rhombohedral Al$_8$YSr$_3$ (R3m, no. 160) by r²SCAN => mean atomic volume 22.5 Å3/atom